GaTaO4 (space group Pbcn), (111) surface by r²SCAN → surface energy 1.26 J/m2